r²SCAN with semicore states gives a Zn atom (bonded to 4 O at 1.91 to 2.02 Å) (the higher in coupling of 2 such) in amorphous InGaZnO4 of low density (5.24 g/cm³) (defect-free, quenched sample 7) (remark: such values missed their lab check; a learned potential made the glass) a quadrupole coupling C_Q of ⁶⁷Zn of 15.8 MHz.
LAK on r²SCAN geometries predicts that a Zn atom (bonded to 4 O; 3.99 Å from the defect) at interstitial H (charge +1; as a hydroxyl; nearest metals Zn at 2.2 Å, Zn at 2.6 Å, In at 2.6 Å, In at 2.7 Å and In at 2.8 Å) in In-Ga-Zn oxide (amorphous, 4:2:3 metal atomic ratio) (remark: such values missed their lab check; a learned potential made the glass) has a quadrupole coupling C_Q of ⁶⁷Zn of -18.2 MHz.
r2SCAN meta-GGA predicts that a Zn atom (bonded to 4 O at 1.90 to 2.05 Å) in In-Ga-Zn oxide (amorphous, 2:1:3 metal atomic ratio) (pristine, quenched model 2) (remark: such values missed their lab check; a learned potential made the glass) has a quadrupole coupling C_Q of ⁶⁷Zn of -21.7 MHz and a field-gradient asymmetry η of 0.84.
LAK on r²SCAN geometries gives a Zn atom (bonded to 3 O; to 4 O without the defect; 1.74 Å from the defect) at an O vacancy (charge 0; the missing O was bonded to 1 Ga and 3 Zn; nearest metals Ga at 1.4 Å, Zn at 1.7 Å, Zn at 2.0 Å, Zn at 2.2 Å and In at 2.9 Å) in amorphous In-Ga-Zn oxide (In:Ga:Zn = 1:1:2) (remark: such values missed their lab check; a learned potential made the glass) a quadrupole coupling C_Q of ⁶⁷Zn of 6.3 MHz.